Simulation summary

[r2SCAN+rVV10] LiGaSiSe4 in I-4, tetragonal: shear modulus = 20 GPa, Young's modulus = 49 GPa